Simulation summary

Q: What does rev-vdW-DF2 give for a two-dimensional (2D) nanosheet of Ge2Sb2Se5 (space group P-3m1) (1 layer thick)?
A: The E_vac − E_VBM is 5.48 eV.

Q: What does r2SCAN+SOC give for the (11-20) surface of LaYAsSb (space group R3m) (4.3 Å film)?
A: The E_vac − E_VBM is 4.28 eV.

Task: estimate the PBEsol result for the K2O4U(001) surface (space group I4/mmm) (slab thickness = 13.2 Å).
Answer: E_vac − E_VBM 4.01 eV

Task: estimate the rVV10 result for a two-dimensional (2D) nanosheet of I2PdSe6 (space group P-1) (1 layer thick) (remark: doubtful: it relaxed to a cell whose proportions differ from the given one's by over 8%).
Answer: E_vac − E_VBM 5.61 eV

Q: What does r2SCAN+rVV10 give for the (100) surface of Fr2VOF5 (space group I4mm) (12.7 Å film)?
A: The E_vac − E_VBM is 7.64 eV.

Q: What does r2SCAN give for the CeIrSb(010) surface (space group Pnma) (slab thickness = 9.1 Å)?
A: The E_vac − E_VBM is 3.77 eV.

Task: estimate the BEEF-vdW result for a two-dimensional (2D) nanosheet of BiIn2Sb3Te9 (space group Cm) (1 layer thick).
Answer: E_vac − E_VBM 5.19 eV

Q: What does r2SCAN+D3(BJ) give for a sheet of PtSSe (space group R-3m) (4 layers)?
A: The E_vac − E_VBM is 5.78 eV.

Q: What does r2SCAN give for the NaS2Tm(11-20) surface (space group R-3m) (slab thickness = 3.9 Å)?
A: The E_vac − E_VBM is 5.86 eV.

Task: estimate the r2SCAN result for the La2N3OTa(100) surface (space group Immm) (slab thickness = 9.9 Å).
Answer: E_vac − E_VBM 3.01 eV

Task: estimate the HSE06 result for the ordered CdSe0.5Te0.5(010) surface (space group Cm) (slab thickness = 6.7 Å).
Answer: E_vac − E_VBM 6.04 eV

Q: What does PBEsol give for the (110) surface of K2MnHgCl6 (space group P-1) (3.6 Å film) (remark: not the ground state)?
A: The E_vac − E_VBM is 4.69 eV.

Q: What does r2SCAN give for the CdF4Rb2(001) surface (space group I4/mmm) (slab thickness = 13.8 Å)?
A: The E_vac − E_VBM is 6.07 eV.

Q: What does HSE06 give for the GeHgSe(100) surface (space group Pmn21) (slab thickness = 11.6 Å)?
A: The E_vac − E_VBM is 4.75 eV.

Q: What does r2SCAN give for the AlO6ScY2(11-20) surface (space group R-3) (slab thickness = 8.2 Å)?
A: The E_vac − E_VBM is 6.28 eV.

Task: estimate the HSE06 result for the ordered Hg0.2Zn0.8S0.2Te0.8(11-20) surface (space group R3m) (slab thickness = 8.5 Å).
Answer: E_vac − E_VBM 5.75 eV